compound; space group; functional; remark; E_form [eV atom⁻¹]
barium titanium antimonide BaTiSb2; Cmcm, orthorhombic; DFT (PBEsol); -; -0.65
ordered Zn0.5Hg0.5SnSe2; P2/m, monoclinic; HSE06 hybrid DFT; doubtful: it includes the strain energy of another functional's geometry; -0.33